First-principles data

Crystal; Symmetry; Theory; Longitudinal acoustic velocity (polycrystalline average) [km/s]; Shear sound speed (polycrystalline) [km/s]; Elastic Debye temperature θD [K]
monoclinic VWN; #12; DFT (PBEsol); 6.047; 2.885; 432.8
cubic Zn2AuTi; #225; MACE-MPA-0 (machine-learned potential); 4.414; 2.417; 322.5
cubic HfZn6O8; #225; MACE-MPA-0 (machine-learned potential); 5.438; 2.581; 386.8
cubic Co3TiB; #221; MACE-MPA-0 (machine-learned potential); 6.705; 3.660; 548.9
hexagonal ZnCo3; #187; DFT (PBEsol); 5.647; 2.826; 425.7
Sr2AuSb; Fm-3m; PET-OMAD-S (machine-learned potential); 3.239; 1.851; 199.0
Zr6Al2GaC3; C2/m; DFT (PBEsol); 6.282; 3.606; 465.9
WMoSiGe3; Amm2; DFT (PBEsol); 6.377; 3.990; 536.8
Ta2V4N3; C2/m; hybrid DFT (HSE06); 6.918; 3.658; 544.4
LiYAuIn; F-43m; DFT (PBEsol); 4.107; 2.332; 287.7
orthorhombic BiScAs2O8; #30; DFT (PBEsol); 5.718; 2.814; 412.9
orthorhombic AgRuW2; #65; DFT (PBEsol); 5.277; 2.756; 371.7
cubic PbRhNb; #216; PET-OMat-S (machine-learned potential); 4.456; 2.178; 265.0
cubic AlNi2Si; #225; SevenNet-l3i5 (machine-learned potential); 6.060; 1.755; 264.1
CsBeAs; P63/mmc; WC; 4.092; 2.496; 278.1
Sc2ZnO4 spinel; -; PET-MAD-S 1.6 (machine-learned potential); 7.835; 4.269; 622.0
monoclinic In2CdSiAs3P; #8; DFT (PBEsol); 4.495; 2.430; 275.6
cubic IrNbTaHf; #216; SevenNet-l3i5 (machine-learned potential); 4.108; 1.492; 193.8
trigonal Al9NbTi2; #164; DFT (r2SCAN); 7.668; 4.502; 595.5
β-AlNi; -; PET-OMAD-S (machine-learned potential); 6.262; 3.186; 467.8
La2Cu4Zn3Hg; C222; DFT (PBEsol); 3.565; 1.377; 176.5
cubic BiMo3; #223; DFT (PBEsol); 5.128; 2.529; 328.8
orthorhombic ZnTiSi; #63; DFT (PBEsol); 6.072; 3.353; 455.3
orthorhombic Al2CuZnPd4; #65; HISS; 4.922; 2.165; 303.1